Computed values

crystal; space group; theory; result
Sr2Ca6RhAg; #225; r2SCAN meta-GGA; "reflectance (450 nm) 50 %; reflectance (550 nm) 59 %; reflectance (633 nm) 59 %; reflectance (650 nm) 61 %"
Sn2SiS4; P21/m; r2SCAN+rVV10 shifted to the HSE06 gap; "refractive index at 589 nm (nearly perpendicular to the bc plane) 3.01; refractive index at 589 nm (at 4° from c) 3.15; refractive index at 589 nm (along b) 3.28"